First-principles data

Compound; Space group; Case; Method; Calculated Eg (direct) [eV]
montroydite (HgO); -; -; r²SCAN+rVV10; 1.961
PtHfSSe3; P3m1; under 1.5 GPa; r²SCAN+rVV10; 1.146
Rb3PSe4; I-43m; -; DFT-LDA; 1.670
AlGa3Zn2O8; R-3m; (0001)-plane biaxial strain: +1.5%; HSE06 hybrid DFT; 4.593